Computed values

GeSiO$_{4}$ (001) surface (space group P2$_{1}$), 21.1 Å film by HSE06@PBE => calculated band gap 4.82 eV
ReSSe, two-dimensional crystal by PBEsol => calculated band gap 0.00 eV